First-principles data

[r2SCAN+rVV10 with HSE06 band edges] R-3m CdCN2(11-20) on Pnma YScO3(001): valence band lineup (film measured from the substrate) = 0.637 eV, conduction band lineup (film measured from the substrate) = -2.07 eV
[r2SCAN+rVV10 with HSE06 band edges] cubic Pd₃Sn(100) on an orthorhombic YCuS₂(100) substrate (remark: this method failed a lab check: a barrier's change between two metals on one substrate): Schottky barrier height for electrons = 1.02 eV, Schottky barrier height for holes = 1.63 eV
[DFT-r2SCAN] VSbO4 [I41md]: bulk modulus B_0 = 218 GPa
[r2SCAN+rVV10] Au(111) on top of MgF₂(101) (remark: this method failed a lab check: a work of adhesion's change between two substrates): ideal work of separation (W_sep) = 0.420 J/m^2, W_adh (upper limit 2 × metal surface energy) = 0.421 J/m^2, angle of contact = 131 degrees
[r2SCAN+rVV10] MAX-phase Zr₂InN(0001) with a body-centered tetragonal In(101) overlayer: separation work = 3.34 J/m^2, smallest cross-interface atomic separation = 3.10 Å, work function of the film minus that of the substrate = -0.549 eV
[r2SCAN+rVV10 with HSE06 band edges] Imma Zn2SnO4(101) [spinel (111)] on Fm-3m HfO2(111): valence band lineup (film measured from the substrate) = 2.33 eV, conduction band lineup (film measured from the substrate) = -0.291 eV
[r2SCAN+rVV10] Ag(001) on Al2O3(11−20) (corundum structure) (remark: this method failed a lab check: a work of adhesion's change between two substrates): ideal work of separation (W_sep) = 0.900 J/m^2, W_adh (upper limit 2 × metal surface energy) = 0.897 J/m^2, angle of contact = 108 degrees [experimental value: Ag on Al2O3: work of adhesion = 0.435 J/m² (polycrystal, sintered at 700 C in H2)]
[r2SCAN+rVV10] tetragonal Ba₂ZnN₂(001) with a cubic Co₂MnGa(100) overlayer (remark: this method failed a lab check: work of separation): separation work = 0.904 J/m^2
[r2SCAN+rVV10 with HSE06 band edges] Fm-3m PbF2(110) on F-43m BeS(110): valence band lineup (film measured from the substrate) = -1.72 eV, conduction band lineup (film measured from the substrate) = -0.373 eV
[a dielectric-dependent hybrid + SOC] Na₀.₅K₀.₅TaO₃/SrSnO₃ heterojunction, pseudomorphic on LaScO₃(001): valence band lineup (first layer measured from the second layer) = 0.536 eV, theoretical band gap E_g of the first layer = 3.72 eV, theoretical band gap E_g of the second layer = 4.25 eV
[r2SCAN+rVV10] trigonal Ce₂N₂Se(011̄1) with an anti-ThCr2Si2-type La₂BiO₂(101) overlayer: smallest cross-interface atomic separation = 2.32 Å, potential step due to the interface dipole = -1.73 eV
[r2SCAN+rVV10 with HSE06 band edges] trigonal Sc₂C(011̄1) on a hexagonal MnTe(101̄0) substrate (remark: this method failed a lab check: a barrier's change between two metals on one substrate): Schottky barrier height for electrons = 0.290 eV, Schottky barrier height for holes = 0.775 eV
[r2SCAN+rVV10 with HSE06 band edges] P63/mmc Li3As(0001) on F-43m AlSb(111)A, fit 2: valence band lineup (film measured from the substrate) = -0.114 eV, conduction band lineup (film measured from the substrate) = -0.587 eV
[r2SCAN+rVV10] Fd-3m Si(110) on P63/mmc YSF(10-10): separation work = 0.802 J/m^2, smallest cross-interface atomic separation = 1.83 Å, potential step due to the interface dipole = 1.04 eV
[r2SCAN+rVV10] monoclinic BaBiO₃(111) with a δ-Ni₂Si(001) overlayer (remark: this method failed a lab check: work of separation): separation work = 3.17 J/m^2
[HSE06 with r2SCAN's spin-orbit shift] 1L-W₀.₇₅Mo₀.₂₅S₂/1L-MoSe₂: theoretical band gap E_g of the bottom layer = 1.79 eV, theoretical band gap E_g of the top layer = 2.05 eV